First-principles data

At the r2SCAN meta-GGA level, zinc-blende aluminum phosphide shows a mean electron effective mass of 0.34 m_e. At the r2SCAN meta-GGA level, NaLiCa2F6 in No. 146 shows a mean electron effective mass of 0.63 m_e.